Computed values

Compound & Symmetry & System & Method & Result \\
\hline
hexagonal TiNbAlC & No. 187 & (11$\bar{2}$0) surface plane, 4.6 Å thick layer & DFT-PBE & mean distance to the nearest neighbour 2.238 Å; distance between the film's outermost nuclei 3.015 Å; shortest distance between two atoms 2.018 Å \\
monoclinic MoSSe & No. 6 & 2D sheet, layer count 1 & PBE+D3(BJ) & mean distance to the nearest neighbour 2.447 Å; height between the outermost atoms 3.245 Å; lattice constant a 3.217 Å \\
cubic silver (Ag) & No. 225 & (001) surface plane, 12.4 Å thick layer & DFT-PBE & mean distance to the nearest neighbour 2.912 Å; distance between the film's outermost nuclei 10.29 Å; shortest distance between two atoms 2.903 Å \\
tetragonal CoNiSi$_{4}$ & No. 123 & (101) surface plane, 9.2 Å thick layer & DFT-PBEsol & mean distance to the nearest neighbour 2.287 Å; distance between the film's outermost nuclei 7.619 Å; shortest distance between two atoms 2.261 Å \\
CdZnS2 & R3m & (11-20) surface, 6.0 Å film & DFT-PBE & mean distance to the nearest neighbour 2.354 Å; distance between the film's outermost nuclei 4.445 Å; shortest distance between two atoms 2.277 Å \\
hexagonal WPb$_{2}$ & No. 180 & (0001) surface plane, 10.2 Å thick layer & DFT-PBE & mean distance to the nearest neighbour 2.884 Å; distance between the film's outermost nuclei 8.222 Å; shortest distance between two atoms 2.729 Å \\
GeSn2N4 & P21/m & (010) surface, 8.3 Å film & DFT-r2SCAN & mean distance to the nearest neighbour 1.898 Å; distance between the film's outermost nuclei 7.257 Å; shortest distance between two atoms 1.734 Å \\
monoclinic BaPbSn$_{2}$S$_{4}$ & No. 12 & (010) surface plane, 8.4 Å thick layer & DFT-PBEsol & mean distance to the nearest neighbour 2.680 Å; distance between the film's outermost nuclei 7.048 Å; shortest distance between two atoms 2.586 Å \\